{"formula": "bare Co(0001) slab", "case": "intact adsorbed aniline, coverage 1.19 per nm²", "xc": "r²SCAN on r²SCAN+rVV10 geometries", "work function Φ of the adsorbate/substrate system [eV]": 3.17}
{"formula": "bare (110) face of RuAl", "case": "reacted Cr(CO)6 (split into C5CrO5 (on Al and Ru) and CO (on Al and Ru)), coverage 1.00 per nm²", "xc": "r²SCAN on r²SCAN+rVV10 geometries", "remark": "other products may be lower", "work function Φ of the adsorbate/substrate system [eV]": 5.72}
{"formula": "bare cubic TaN(100), distorted", "case": "reacted hexafluorobutadiene (split into C4F2 (on N and Ta) and 4 × F (on Ta)), coverage 0.65 per nm²", "xc": "r²SCAN on r²SCAN+rVV10 geometries", "remark": "the thin slab distorts; the surface is metastable, as it has a lower form; other products may be lower", "work function Φ of the adsorbate/substrate system [eV]": 4.61}
{"formula": "half-monolayer (2×1) phase of O in triply coordinated sites on Mo(110)", "case": "reacted SiCl4 (split into Cl3Si (on O) and Cl (on Mo)), coverage 0.89 per nm²", "xc": "r²SCAN on r²SCAN+rVV10 geometries", "remark": "other products may be lower", "work function Φ of the adsorbate/substrate system [eV]": 4.91}
{"formula": "bare Rh(111) slab", "case": "intact adsorbed HfCl4, coverage 1.01 per nm²", "xc": "r²SCAN on r²SCAN+rVV10 geometries", "work function Φ of the adsorbate/substrate system [eV]": 5.49}
{"formula": "bare Ru(0001) slab", "case": "intact adsorbed SiH(NMe2)3, coverage 0.99 per nm²", "xc": "r²SCAN on r²SCAN+rVV10 geometries", "remark": "at best metastable, as a reacted form is lower", "work function Φ of the adsorbate/substrate system [eV]": 3.11}
{"formula": "CoSi2(111) (bare, Si-Co-Si termination)", "case": "reacted AlH3(NMe3) (split into C3H11AlN (on Co and Si) and H (on Co)), coverage 0.91 per nm²", "xc": "r²SCAN on r²SCAN+rVV10 geometries", "remark": "other products may be lower", "work function Φ of the adsorbate/substrate system [eV]": 3.41}
{"formula": "clean NiSi(010) surface (indexed in Pnma with b as the shortest axis)", "case": "intact adsorbed EtCOOH, coverage 0.89 per nm²", "xc": "r²SCAN on r²SCAN+rVV10 geometries", "remark": "the thin slab distorts; the surface is metastable, as it has a lower form; at best metastable, as a reacted form is lower; a bond of the surface opens", "work function Φ of the adsorbate/substrate system [eV]": 4.53}
{"formula": "bare TiN(100)", "case": "intact adsorbed acetic acid, coverage 0.86 per nm²", "xc": "r²SCAN on r²SCAN+rVV10 geometries", "work function Φ of the adsorbate/substrate system [eV]": 2.34}
{"formula": "bare (110) face of NiAl", "case": "intact adsorbed SnCl4, coverage 1.08 per nm²", "xc": "r²SCAN on r²SCAN+rVV10 geometries", "remark": "partly dissociated, with a bond stretched by over 18%; at best metastable, as a reacted form is lower", "work function Φ of the adsorbate/substrate system [eV]": 5.22}
{"formula": "bare W(110) slab", "case": "reacted Si(OEt)4 (split into C6H15O3Si (on W) and C2H5O (on W)), coverage 0.88 per nm²", "xc": "r²SCAN on r²SCAN+rVV10 geometries", "remark": "other products may be lower", "work function Φ of the adsorbate/substrate system [eV]": 3.54}
{"formula": "bare Cu(111) slab", "case": "reacted Br2 (split into 2 × Br (on Cu)), coverage 1.14 per nm²", "xc": "r²SCAN on r²SCAN+rVV10 geometries", "remark": "other products may be lower", "work function Φ of the adsorbate/substrate system [eV]": 4.93}
{"formula": "Ir(111)-(2×2) with 0.25 ML of O in fcc sites", "case": "intact adsorbed PH3, coverage 0.98 per nm²", "xc": "r²SCAN on r²SCAN+rVV10 geometries", "remark": "at best metastable, as a reacted form is lower", "work function Φ of the adsorbate/substrate system [eV]": 5.05}
{"formula": "bare TiSi2 (001) substrate (C54 phase)", "case": "intact adsorbed EtSH, coverage 0.64 per nm²", "xc": "r²SCAN on r²SCAN+rVV10 geometries", "remark": "the thin slab distorts; the surface is metastable, as it has a lower form", "work function Φ of the adsorbate/substrate system [eV]": 3.32}